DFT results

| Crystal | Space group | System | Theory | Remark | Result |
|---|---|---|---|---|---|
| orthorhombic Pt<sub>3</sub>CuO<sub>4</sub> | Pmna | temperature: 300 | Boltzmann equation in r²SCAN+rVV10 | without scattering by spins | r²SCAN+rVV10 κ<sub>l</sub>,avg at T = 300 K 51.4 W/m·K; lowest principal lattice thermal conductivity at 300 K from the phonon Boltzmann equation with r2SCAN force constants 38.08 W/m·K; ratio of κ<sub>L</sub> in the most conductive direction to that in the least conductive at 300 K (Boltzmann transport, r²SCAN) 1.63 |
| tetragonal SnGa<sub>2</sub>CdP<sub>4</sub> | I-4 | temperature: 300 | Boltzmann equation in r²SCAN+rVV10 | - | r²SCAN+rVV10 κ<sub>l</sub>,avg at T = 300 K 26.4 W/m·K; lowest principal lattice thermal conductivity at 300 K from the phonon Boltzmann equation with r2SCAN force constants 24.02 W/m·K; ratio of κ<sub>L</sub> in the most conductive direction to that in the least conductive at 300 K (Boltzmann transport, r²SCAN) 1.15; average frequency-normalised phonon linewidth at 300 K (Boltzmann transport, r2SCAN) 0.34 %; relative coherence contribution to the lattice thermal conductivity at 300 K (BTE, r2SCAN) 0.16 % |
| WAsS | R-3m | temperature: 300 | Boltzmann equation in r²SCAN+rVV10 | - | r²SCAN+rVV10 κ<sub>l</sub>,avg at T = 300 K 34.8 W/m·K; average frequency-normalised phonon linewidth at 300 K (Boltzmann transport, r2SCAN) 0.25 %; relative coherence contribution to the lattice thermal conductivity at 300 K (BTE, r2SCAN) 0.10 % |
| tetragonal SnMgTl<sub>2</sub>Se<sub>4</sub> | I-42m | temperature: 300 | Boltzmann equation in r²SCAN+rVV10 | - | r²SCAN+rVV10 κ<sub>l</sub>,avg at T = 300 K 0.52 W/m·K; lowest principal lattice thermal conductivity at 300 K from the phonon Boltzmann equation with r2SCAN force constants 0.31 W/m·K; ratio of κ<sub>L</sub> in the most conductive direction to that in the least conductive at 300 K (Boltzmann transport, r²SCAN) 3.09; average frequency-normalised phonon linewidth at 300 K (Boltzmann transport, r2SCAN) 6.91 %; relative coherence contribution to the lattice thermal conductivity at 300 K (BTE, r2SCAN) 19.63 % |
| cubic SnZrRu<sub>2</sub> | Fm-3m | temperature: 300 | Boltzmann equation in r²SCAN+rVV10 | without scattering by electrons | r²SCAN+rVV10 κ<sub>l</sub>,avg at T = 300 K 28.5 W/m·K; lowest principal lattice thermal conductivity at 300 K from the phonon Boltzmann equation with r2SCAN force constants 28.53 W/m·K; ratio of κ<sub>L</sub> in the most conductive direction to that in the least conductive at 300 K (Boltzmann transport, r²SCAN) 1.00 |
| cubic ordered InAs<sub>0.125</sub>P<sub>0.875</sub> | F-43m | temperature: 300 | Boltzmann equation in r²SCAN+rVV10 | - | r²SCAN+rVV10 κ<sub>l</sub>,avg at T = 300 K 40.0 W/m·K; lowest principal lattice thermal conductivity at 300 K from the phonon Boltzmann equation with r2SCAN force constants 40.03 W/m·K; ratio of κ<sub>L</sub> in the most conductive direction to that in the least conductive at 300 K (Boltzmann transport, r²SCAN) 1.00; average frequency-normalised phonon linewidth at 300 K (Boltzmann transport, r2SCAN) 0.46 % |
| triclinic TaAgCs<sub>2</sub>Te<sub>4</sub> | P-1 | temperature: 300 | Boltzmann equation in r²SCAN+rVV10 | - | r²SCAN+rVV10 κ<sub>l</sub>,avg at T = 300 K 0.28 W/m·K; lowest principal lattice thermal conductivity at 300 K from the phonon Boltzmann equation with r2SCAN force constants 0.26 W/m·K; ratio of κ<sub>L</sub> in the most conductive direction to that in the least conductive at 300 K (Boltzmann transport, r²SCAN) 1.15; average frequency-normalised phonon linewidth at 300 K (Boltzmann transport, r2SCAN) 5.81 %; relative coherence contribution to the lattice thermal conductivity at 300 K (BTE, r2SCAN) 30.78 % |
| CsRbCdSnTe4 | Fdd2 | temperature: 300 | Boltzmann equation in r²SCAN+rVV10 | - | r²SCAN+rVV10 κ<sub>l</sub>,avg at T = 300 K 0.27 W/m·K; lowest principal lattice thermal conductivity at 300 K from the phonon Boltzmann equation with r2SCAN force constants 0.20 W/m·K; ratio of κ<sub>L</sub> in the most conductive direction to that in the least conductive at 300 K (Boltzmann transport, r²SCAN) 1.93; average frequency-normalised phonon linewidth at 300 K (Boltzmann transport, r2SCAN) 5.97 %; relative coherence contribution to the lattice thermal conductivity at 300 K (BTE, r2SCAN) 35.88 % |